Calculated properties

* monoclinic magnesium cadmium zinc oxide Mg$_{2}$CdZn$_{5}$O$_{8}$ (Cm): LAK (remark: doubtful: it includes the strain energy of another functional's geometry) formation enthalpy -2.01 eV/atom
* orthorhombic Sr-Ti-Ni-Zn compound SrTiNi$_{2}$Zn (Amm2): PBEsol formation enthalpy 0.01 eV/atom
* ScGe2InTe5 (P3m1): LDA formation enthalpy -0.43 eV/atom
* tetragonal hafnium vanadium sulfide HfVS$_{4}$ (P$\bar{4}$m2): SevenNet-0 (machine-learned potential) (remark: doubtful) formation enthalpy -0.97 eV/atom